Calculated properties

TiWSi4 (F222), neutral Ti vacancy, 36-atom cell, from the pure elements | GGA-PBEsol | defect formation energy: 3.1 eV
Mo4S5SeTe2 (Cm) | MACE-MPA-0+D3(BJ) (machine-learned potential) | Hill-averaged shear modulus GH: 29.61 GPa | Young's modulus E in the Hill approximation: 75.46 GPa | VRH Poisson's ratio: 0.274